## tetragonal In2PAs (space group P-4m2)
r2SCAN meta-GGA results
lowest optical phonon frequency at Γ (imaginary shown as negative): 60.98 cm^-1

## La2Ti2O7 pyrochlore, -1% (001) biaxial strain
DFT (PBEsol) results
lowest optical phonon frequency at Γ (imaginary shown as negative): -66.85 cm^-1

## cubic ReO3, +1.5% (110) biaxial strain
WC results
lowest optical phonon frequency at Γ (imaginary shown as negative): 338.6 cm^-1

## Pb2ZrGeO6 (space group Amm2)
SevenNet-l3i5 (machine-learned potential) results
lowest optical phonon frequency at Γ (imaginary shown as negative): 48.20 cm^-1